Simulation summary

r²SCAN gives a single interstitial Co atom in a-LaAlO$_{3}$ (net charge 0, mean of the cells) (remark: a learned potential made the glass) a Co Bader charge, transition-state configuration of migration of 0.28 e, a total spin moment at the transition state (TS) of the hop of 1 μ_B, a d$_{min}$(Co–X), X = any atom, migration saddle point of 1.83 angstrom and an E$_{strain}$(TS) of the amorphous host, migration of 1.42 eV. r2SCAN on r2SCAN+rVV10 geometries gives a Co atom (in C5H5Co; bonded to 5 C, and to 4 Al of the surface) of the adsorbed product of the step CoCp2 → Co(C5H5)* + C5H5* on clean Al(111) (at a coverage of 0.91/nm²) (remark: the product may have lower forms) a Bader charge on Co in the ground state of -1.57 e, a Q$_{Bader}$ of Co (final state, incl. core-hole charge) of -1.19 e and a core-hole-induced increase in the adsorbate's Bader electron count (overestimates CT) of 0.60. r²SCAN gives an extra Co atom in amorphous Y2O3 (charge +1, mean over cells) (remark: a learned potential made the glass) a Bader charge on the cobalt (Co) atom before migration of 0.57 e, a total magnetization at the starting point of the migration path of 2 μ_B, a first-neighbor distance of Co at the starting point of the migration path of 1.79 angstrom and a strain energy of the glass in the initial state of migration of 1.02 eV. r2SCAN on r2SCAN+rVV10 geometries gives a surface Co atom (bonded to 9 Co, and to O of the adsorbate; 0.2 Å above the adsorbate-free surface's top heavy atom) beside intact adsorbed MeSO3H on clean Co(0001) (at a coverage of 1.19/nm²) (remark: at best metastable, as a reacted form is lower) a Bader charge on Co in the ground state of 0.18 e, a Q$_{Bader}$ of Co (final state, incl. core-hole charge) of 0.06 e, a m$_{spin}$ at the Co site (ground state) of 1.88 μ_B and an on-site spin magnetic moment μ$_{s}$ of Co (XPS final state, with core hole) of 0.57 μ_B.